[mBJ] ZnRu16V6Ta2Ge7 [Fm-3m, #225]: computed band gap in mBJ = 0.00 eV